crystal & symmetry & system & method & result \\
\hline
B2 CuPd & - & biaxially strained by -0.5% in the (111) plane & TM & D(E) averaged from about 0.2 eV below to about 0.2 eV above E$_{F}$ 0.952 states/eV per atom; average Fermi velocity 3.152 10⁵ m/s; energy relative to the unstrained structure 0.947 meV/atom; avg. in-plane stress (+ = tension) -1.619 GPa \\
AuTiZr$_{2}$ & P4/mmm & biaxially strained by -1.6% in the (100) plane & MS2 & D(E) averaged from about 0.2 eV below to about 0.2 eV above E$_{F}$ 0.877 states/eV per atom; average Fermi velocity 2.629 10⁵ m/s \\
D022 vanadium trialuminide & I4/mmm & - & TM & D(E) averaged from about 0.2 eV below to about 0.2 eV above E$_{F}$ 0.234 states/eV per atom; average Fermi velocity 1.998 10⁵ m/s \\
InZnAuTi & F$\bar{4}$3m & - & WC & D(E) averaged from about 0.2 eV below to about 0.2 eV above E$_{F}$ 0.849 states/eV per atom; average Fermi velocity 2.212 10⁵ m/s \\
YLaCd & Cmcm & - & HSE06 hybrid DFT & D(E) averaged from about 0.2 eV below to about 0.2 eV above E$_{F}$ 0.657 states/eV per atom \\
InAg$_{2}$PdCo & P3m1 & ε$_{biax}$ = +2.4% in the (0001) plane, all other strains zero & LDA (VWN) & D(E) averaged from about 0.2 eV below to about 0.2 eV above E$_{F}$ 1.388 states/eV per atom; spin polarization P close to the Fermi level -72.82 %; maximum local spin moment 1.834 Bohr magnetons \\
Ag$_{5}$Sc & F$\bar{4}$3m & - & r2SCAN meta-GGA & D(E) averaged from about 0.2 eV below to about 0.2 eV above E$_{F}$ 0.607 states/eV per atom \\
1T-vanadium(IV) selenide & - & - & r2SCAN+rVV10 & D(E) averaged from about 0.2 eV below to about 0.2 eV above E$_{F}$ 0.521 states/eV per atom; average Fermi velocity 1.774 10⁵ m/s; spin polarization P close to the Fermi level 84.19 %; maximum local spin moment 1.306 Bohr magnetons \\
AlZr$_{4}$C$_{2}$As & P$\bar{6}$m2 & with the lattice vectors of Zr$_{4}$SnC$_{2}$As & WC & D(E) averaged from about 0.2 eV below to about 0.2 eV above E$_{F}$ 0.491 states/eV per atom \\
CuInYMg & F$\bar{4}$3m & with the lattice vectors of MgYAgCu & LAK & D(E) averaged from about 0.2 eV below to about 0.2 eV above E$_{F}$ 0.310 states/eV per atom; average Fermi velocity 8.388 10⁵ m/s \\
MoPtAl2 & P4/mmm & - & rSCAN & D(E) averaged from about 0.2 eV below to about 0.2 eV above E$_{F}$ 0.653 states/eV per atom; average Fermi velocity 3.516 10⁵ m/s \\
La$_{5}$C & R$\bar{3}$m & - & HSE06+D3(BJ) & D(E) averaged from about 0.2 eV below to about 0.2 eV above E$_{F}$ 0.779 states/eV per atom \\
Ca2GaSi & Amm2 & - & HISS & D(E) averaged from about 0.2 eV below to about 0.2 eV above E$_{F}$ 0.208 states/eV per atom; average Fermi velocity 6.101 10⁵ m/s \\
BeSiB & F-43m & - & r2SCAN+SOC & D(E) averaged from about 0.2 eV below to about 0.2 eV above E$_{F}$ 0.341 states/eV per atom; average Fermi velocity 10.33 10⁵ m/s; orientationally averaged unscreened plasma frequency 10.27 eV; ρ$_{0λ}$ averaged over transport directions 5.226 10⁻¹⁶ Ω m² \\
Al$_{4}$Ni$_{3}$Fe & P4/mmm & biaxially strained by -1.2% in the (100) plane & r2SCAN meta-GGA & D(E) averaged from about 0.2 eV below to about 0.2 eV above E$_{F}$ 0.566 states/eV per atom; energy relative to the unstrained structure 2.298 meV/atom; avg. in-plane stress (+ = tension) -2.495 GPa \\
diindium sulfide & Cmcm & - & SCAN+rVV10 & D(E) averaged from about 0.2 eV below to about 0.2 eV above E$_{F}$ 0.199 states/eV per atom \\
NbTaGe & I4mm & with the lattice vectors of TaNbSn & WC & D(E) averaged from about 0.2 eV below to about 0.2 eV above E$_{F}$ 0.548 states/eV per atom; average Fermi velocity 4.455 10⁵ m/s \\
MnTiTa & Imma & - & r2SCAN meta-GGA & D(E) averaged from about 0.2 eV below to about 0.2 eV above E$_{F}$ 0.644 states/eV per atom \\
MoVS2Se2 & P3m1 & at 4 GPa & r2SCAN meta-GGA & D(E) averaged from about 0.2 eV below to about 0.2 eV above E$_{F}$ 0.167 states/eV per atom; spin polarization P close to the Fermi level -60.35 %; maximum local spin moment 0.973 Bohr magnetons \\
Ni$_{2}$FeSe$_{4}$ & C2/m & - & optB86b-vdW & D(E) averaged from about 0.2 eV below to about 0.2 eV above E$_{F}$ 0.763 states/eV per atom; spin polarization P close to the Fermi level -21.18 %; maximum local spin moment 2.384 Bohr magnetons \\
FePt2Cd & P4/mmm & - & PBEsol+SOC & D(E) averaged from about 0.2 eV below to about 0.2 eV above E$_{F}$ 0.678 states/eV per atom; maximum local spin moment 3.020 Bohr magnetons; maximum magnitude of the site-projected orbital moment 0.059 Bohr magnetons \\
Co$_{2}$NiSiGe & P$\bar{6}$m2 & at 6 gigapascals & HSE06 hybrid DFT & D(E) averaged from about 0.2 eV below to about 0.2 eV above E$_{F}$ 0.397 states/eV per atom \\
NbTi$_{2}$C$_{2}$ & C2/c & - & HSE06 hybrid DFT & D(E) averaged from about 0.2 eV below to about 0.2 eV above E$_{F}$ 0.361 states/eV per atom \\
Mo$_{3}$Nb & Immm & at 8 gigapascals & BLYP & D(E) averaged from about 0.2 eV below to about 0.2 eV above E$_{F}$ 0.551 states/eV per atom; average Fermi velocity 7.243 10⁵ m/s \\